DFT results

With PET-OMAD-S (machine-learned potential), we obtain for PbGe4SeSTe3 (Cm, #8) a formation energy of -0.20 eV/atom.
With BLYP, we obtain for a (010)-oriented Pb2SnS3 surface (Pmmn, #59) (t_film = 18.6 Å) a calculated direct band gap of 1.306 eV.
Calculations on a boron dopant on a carbon site in TiTaCN (R3m, #160) (on 1 of 7 sublattice sites) with DFT-r2SCAN yield an electronic density of states near the Fermi level (within about 0.4 eV) of 0.315 states/eV per atom.
Calculations on Sr2CaAu2 (P4/mbm, #127) with DFT-HSE06 yield an electronic density of states near the Fermi level (within about 0.4 eV) of 0.507 states/eV per atom.